First-principles data

HSE gives LaC<sub>2</sub> [Fmmm] a density of states within about 0.4 eV of the Fermi level of 0.280 states/eV per atom and a highest zone-centre vibration of the computed cell of 1727 cm⁻¹.
r²SCAN+rVV10 predicts that BiVTe [Pmn2<sub>1</sub>] (remark: not the ground state) has a magnetic moment of 0.8 μB per atom.
r²SCAN-L predicts that AgIr<sub>2</sub>Sc<sub>3</sub> [Cmmm] (remark: doubtful: it includes the strain energy of another functional's geometry) has a formation energy of -0.8 eV per atom.
r²SCAN+SOC gives Cu2HgTiSSe3 [Cm] (+4.5% shear strain between [001] and [010]) a calculated smallest direct gap of 0.467 eV.
r²SCAN predicts that AuAgY<sub>2</sub>Ba<sub>2</sub>Se<sub>2</sub>Te<sub>4</sub> [Amm2] has a mean electronic relative permittivity of 7.884 and a long-wavelength refractive index (mean over directions) of 2.808.
r²SCAN gives NiPtIrTa [Pmmm] a density of states within about 0.2 eV of the Fermi level of 0.253 states/eV per atom and a mean Fermi velocity of 4.004 10⁵ m/s.
DFT-LDA gives Bi<sub>2</sub>STeCl<sub>2</sub> [P3m1] (+2% [0001] uniaxial strain) a lowest optical phonon at the zone centre (negative if imaginary) of 22.53 cm⁻¹.
rev-vdW-DF2 gives SnGeO2 [P4/nmm] a volume of 17 Å³ per atom.
r²SCAN predicts that Fe7Al2 [P-3m1] (+2.4% biaxial strain in the (0001) plane) has a lattice constant a of 4.194 Å, a lattice constant c of 7.405 Å, a density of 6.548 g/cm³, a mean distance to the nearest neighbour of 2.428 Å, a shortest distance from Fe to its first shell of neighbours of 2.388 Å and a longest distance from Fe to its first shell of neighbours of 2.959 Å.
MACE-MPA-0 (machine-learned potential) predicts that AgCu3Al4 [Cmmm] has a shear modulus (Hill average) of 27.33 GPa, a Young's modulus (Hill average) of 75.45 GPa, a Poisson's ratio (Hill average) of 0.380, a longitudinal speed of sound in a polycrystal of 4.888 km/s, a transverse speed of sound in a polycrystal of 2.150 km/s and an elastic Debye temperature of 297.9 K.
HSEsol predicts that Ta2Fe [P-3m1] (at 2.5 GPa) has a volume of 15 Å³ per atom.
HSE gives MnCaS<sub>2</sub>O<sub>8</sub> [C2/m] a largest spin moment on one atom of 4.435 μB.